Computed values

intermetallic In₂Ga₅Al in P1̄, no. 2
functional: DFT-r2SCAN
colour CIELAB (L*): 93
colour CIELAB (a*): 0.00
colour CIELAB (b*): -1
colour CIELAB (C*): 1

RbZn₂F₆ (rubidium zinc fluoride) in P3̄1m, no. 162
functional: DFT-r2SCAN
colour CIELAB (L*): 53
colour CIELAB (a*): -20
colour CIELAB (b*): 39
colour CIELAB (C*): 44

ScAl₂Si (scandium aluminum silicide) in I4/mmm, no. 139
functional: DFT-r2SCAN
colour CIELAB (L*): 82
colour CIELAB (a*): 0.00
colour CIELAB (b*): -3
colour CIELAB (C*): 3

intermetallic Y₂Cu₃Sn₆ in I4mm, no. 107
functional: DFT-r2SCAN
colour CIELAB (L*): 81
colour CIELAB (a*): 2
colour CIELAB (b*): -1
colour CIELAB (C*): 3

CaAg₄Sb₂ (calcium silver antimonide) in R3̄m, no. 166
functional: DFT-r2SCAN
colour CIELAB (L*): 78
colour CIELAB (a*): -1
colour CIELAB (b*): 6
colour CIELAB (C*): 6

Ni₉ZnSi₂ (nickel zinc silicide) in P4/mmm, no. 123
functional: DFT-r2SCAN
colour CIELAB (L*): 85
colour CIELAB (a*): -1
colour CIELAB (b*): 3
colour CIELAB (C*): 3

BaNi₂Sb₂ (barium nickel antimonide) in I4/mmm, no. 139
functional: DFT-r2SCAN
colour CIELAB (L*): 68
colour CIELAB (a*): 5
colour CIELAB (b*): 11
colour CIELAB (C*): 12

B2 NiZn
functional: DFT-r2SCAN
colour CIELAB (L*): 81
colour CIELAB (a*): -3
colour CIELAB (b*): 13
colour CIELAB (C*): 14

intermetallic Co₃Ir₂ in C2/m, no. 12
functional: DFT-r2SCAN
colour CIELAB (L*): 84
colour CIELAB (a*): 0.00
colour CIELAB (b*): -1
colour CIELAB (C*): 1

intermetallic Sc₄Pt₂AgGa in R3̄m, no. 166
functional: DFT-r2SCAN
colour CIELAB (L*): 64
colour CIELAB (a*): 8
colour CIELAB (b*): 2
colour CIELAB (C*): 8

A-site-ordered perovskite YCu₃Mn₄O₁₂
functional: r2SCAN+U
colour CIELAB (L*): 58
colour CIELAB (a*): 0.00
colour CIELAB (b*): -2
colour CIELAB (C*): 2

CaLaGaGe in Amm2
functional: DFT-r2SCAN
colour CIELAB (L*): 72
colour CIELAB (a*): 0.00
colour CIELAB (b*): -6
colour CIELAB (C*): 6

Ta₅NbC₆ (tantalum niobium carbide) in C2/m, no. 12
functional: DFT-r2SCAN
colour CIELAB (L*): 79
colour CIELAB (a*): 1
colour CIELAB (b*): 27
colour CIELAB (C*): 27

Sc2Mg2Pd3 in R-3m
functional: DFT-r2SCAN
colour CIELAB (L*): 78
colour CIELAB (a*): 8
colour CIELAB (b*): 12
colour CIELAB (C*): 14

NiTiTe₂ (nickel titanium telluride) in Pmna, no. 53
functional: r2SCAN+rVV10
colour CIELAB (L*): 71
colour CIELAB (a*): 2
colour CIELAB (b*): 1
colour CIELAB (C*): 2

intermetallic CuAg₄Ga₇ in P3̄m1, no. 164
functional: DFT-r2SCAN
colour CIELAB (L*): 92
colour CIELAB (a*): 0.00
colour CIELAB (b*): 0.00
colour CIELAB (C*): 0.00

intermetallic Mg₄NiAu₂ in R3̄m, no. 166
functional: DFT-r2SCAN
colour CIELAB (L*): 83
colour CIELAB (a*): 5
colour CIELAB (b*): -3
colour CIELAB (C*): 6

intermetallic YAu₆Zn₆ in Immm, no. 71
functional: DFT-r2SCAN
colour CIELAB (L*): 87
colour CIELAB (a*): -2
colour CIELAB (b*): 3
colour CIELAB (C*): 3

intermetallic Au₈GaAl₂ in C2/m, no. 12
functional: DFT-r2SCAN
colour CIELAB (L*): 85
colour CIELAB (a*): 0.00
colour CIELAB (b*): 1
colour CIELAB (C*): 1

ZnAlCr₄S₈ (zinc aluminum chromium sulfide) in F4̄3m, no. 216
functional: DFT-r2SCAN
colour CIELAB (L*): 60
colour CIELAB (a*): -3
colour CIELAB (b*): -2
colour CIELAB (C*): 4

intermetallic SrZn₂Al₂ in I4/mmm, no. 139
functional: DFT-r2SCAN
colour CIELAB (L*): 80
colour CIELAB (a*): -2
colour CIELAB (b*): -1
colour CIELAB (C*): 2

intermetallic SrAgInSn₂ in I4̄m2, no. 119
functional: DFT-r2SCAN
colour CIELAB (L*): 81
colour CIELAB (a*): -1
colour CIELAB (b*): 4
colour CIELAB (C*): 4

intermetallic Ba₂PdBi₂ in C2/m, no. 12
functional: r2SCAN+rVV10
colour CIELAB (L*): 70
colour CIELAB (a*): -2
colour CIELAB (b*): 0.00
colour CIELAB (C*): 2

intermetallic MoRhPd in I4mm, no. 107
functional: DFT-r2SCAN
colour CIELAB (L*): 85
colour CIELAB (a*): -1
colour CIELAB (b*): 0.00
colour CIELAB (C*): 1